First-principles data

TbNi2Si2 [I4/mmm] by r2SCAN → electron phonon coupling lambda 0.41, three lowest branches share of lambda 26 %, superconducting temperature without 4f moments 0.44 K, superconducting temperature anisotropic without 4f moments 0.60 K, superconducting temperature by McMillan's formula without 4f moments 0.51 K, superconducting temperature by Allen and Dynes formula without 4f moments 0.52 K
L12 ScPd3 [Pm-3m] by r2SCAN → electron phonon coupling lambda 0.25, three lowest branches share of lambda 47 %, superconducting temperature 0.00 K, superconducting temperature anisotropic 0.00 K, Sommerfeld coefficient with phonon enhancement 7.3 mJ/(K² mol of formula units), states of both spins at Fermi level 0.62 per eV per atom
V2P (divanadium phosphide) [Pnma] by r2SCAN → electron phonon coupling lambda 0.57, three lowest branches share of lambda 15 %, superconducting temperature 3.5 K, superconducting temperature anisotropic 3.5 K, superconducting temperature by McMillan's formula 3.8 K, superconducting temperature by Allen and Dynes formula 3.9 K
Sc5AsS5 [C2/m] by r2SCAN → electron phonon coupling lambda 0.26, three lowest branches share of lambda 7 %, superconducting temperature 0.00 K, superconducting temperature anisotropic 0.00 K, Sommerfeld coefficient with phonon enhancement 10 mJ/(K² mol of formula units), states of both spins at Fermi level 0.31 per eV per atom